Simulation summary

| Formula | Space group | System | Method | Remark | Result |
|---|---|---|---|---|---|
| Mg₂Cr₃N₅ | #36 | - | r2SCAN | - | volume 11.6 Å³ per atom |
| Pt₂ThO₄ | #88 | - | r2SCAN | - | shear modulus 52 GPa; Young's modulus 144 GPa |
| CsBi₆Hf₁₅N₁₂ | #162 | - | r2SCAN | - | net magnetic moment 0.00 μB per atom |
| LaTeBr | Pnma | - | r²SCAN+rVV10 | - | shear modulus 15 GPa; Young's modulus 40 GPa |
| TaV₂ZnC₂ | #194 | - | r2SCAN | - | density 8.71 g/cm³; energy above competing phases 52 meV/atom; cohesive energy 6.17 eV/atom; states at Fermi level 0.36 per eV per atom |
| TiBe2C2 | P-3m1 | reaction: uptake_O2 | the RPA on a reaction (on r²SCAN's orbitals, with some energies from r²SCAN) | from its rivals | energy given off on taking up O2 by the RPA 11.23 eV per molecule |
| TaWFeCoGeSi | #1 | - | r2SCAN | - | formation energy -0.28 eV per atom |
| Sr₂CoBON | #129 | (001)-oriented surface | r²SCAN+rVV10 | - | surface energy 0.72 J/m² |